Computed values

1. anatase TiO2(001) surface carrying 4.7 terminal OH groups per nm², band of the bend of OH bonded to Ti (mixed with the torsion of OH bonded to Ti; the 3rd highest in wavenumber of 4 such; 2 modes per cell), 1.3 nm² cell: r²SCAN+rVV10 (remark: such values missed their lab check in r2SCAN+rVV10; the real surface's full reconstruction is left out) mean harmonic wavenumber weighted by IR intensity 751 cm-1, harmonic frequency with H replaced by D 549 cm-1